Formula & Symmetry & Case & Method & Remark & Result \\
\hline
FeMnBiSrO₆ (112̄0) & R3 & terminated by O over O and O and, on the other side, terminated by 2 O over O & r2SCAN+U & - & mean surface excess energy per unit area 1.28 J m⁻²; occupied surface-state level above the bulk VBM 0.53 eV; surface LUMO depth below the bulk conduction band minimum 0.14 eV; average tensile surface stress (τ11 + τ22)/2 0.9 N/m \\
Ga₅Ba₆N (101̄1) & R3̄c & terminated by Ga over Ba, BaGa (out of Ba₂Ga) and Ba & r²SCAN & - & work function 2.25 eV \\
Bi₂Te₂Se₀.₄₆₇S₀.₅₃₃ & R3̄m & statistically disordered mixed crystal & r2SCAN+rVV10 & - & formation energy from the elements -0.34 eV per atom \\
inverse perovskite SnCa₃O & - & Sn-on-O antisite defect & r2SCAN with HSE06 band edges & - & no. of unpaired electrons for defect charge +1 1 \\
CaLuAlO₄ & Pnma & statistically disordered mixed crystal & HSE06 & - & computed band gap 5.67 eV \\
C54 TiSi₂ & - & isolated La solute atom & r²SCAN & it replaces Ti & solution enthalpy at the solid solubility limit 5.33 eV; volume change ΔV 26.0 Å³ per solute atom \\
SnZnP₁₄ & Pnma & substitutional Se on the P site, site 8d at 0.14 0.05 0.12 & r2SCAN with HSE06 band edges & - & no. of unpaired electrons for defect charge +1 0.00; no. of unpaired electrons for defect charge 0 1; no. of unpaired electrons for defect charge -1 0.00 \\
WCaO₄ (111̄) & P2/c & terminated by O over O and O & r²SCAN & - & computed surface gap 3.61 eV \\
α-AgSbS2 & C2/c & Eu on Ag's site, site 4e at 0 0.49 0.25 & HSE06 & further charges may be stable & (+/0) level relative to the valence band maximum 1.78 eV; (+/0) level's depth below the conduction band minimum 0.34 eV \\
γ-TeO₂ & - & H interstitial & r2SCAN with HSE06 band edges & - & (+/-) level relative to the valence band maximum 3.19 eV; (+/-) level's depth below the conduction band minimum 1.05 eV \\
WV₄Ta (311) & F4̄3m & terminated by Ta over 3 V and, on the other side, terminated by V over W & r²SCAN & - & mean surface excess energy per unit area 3.27 J m⁻²; average tensile surface stress (τ11 + τ22)/2 3.7 N/m \\
HfO2 & P21/c & Mg migration by the interstitial mechanism, monoclinic, charge +2 & HSE06 & - & E_mig within the (1̄ 0 2) plane 2.71 eV \\
γ-Ta₂Ba₄O₉ & P6₃/m & H interstitial & DD-RSH-CAM & - & (+/-) level relative to the valence band maximum 4.79 eV; (+/-) level's depth below the conduction band minimum 2.34 eV \\
4H-SiC & - & substitutional F on the C site complexed with substitutional vanadium on the Si site & HSE06 & - & binding energy Eb for F_{C}³⁺ + V_{Si}⁰ -> (F_{C}-V_{Si})³⁺ (energy released on pairing) 0.74 eV; binding energy Eb for F_{C}⁺ + V_{Si}⁺ -> (F_{C}-V_{Si})²⁺ (energy released on pairing) 1.58 eV; binding energy Eb for F_{C}⁺ + V_{Si}⁻ -> (F_{C}-V_{Si})⁰ (energy released on pairing) 1.52 eV; binding energy Eb for F_{C}⁰ + V_{Si}⁻ -> (F_{C}-V_{Si})⁻ (energy released on pairing) 1.85 eV \\
GdTa₀.₃₇₅Nb₀.₆₂₅O₄ & C2/c & statistically disordered mixed crystal & r²SCAN & - & V/N 12.7 Å^3/atom \\
HgCd3Te4 & P-43m & interstitial H & DD-RSH-CAM & further charges may be stable & (+/-) level relative to the valence band maximum 1.35 eV; (+/-) level's depth below the conduction band minimum 0.09 eV \\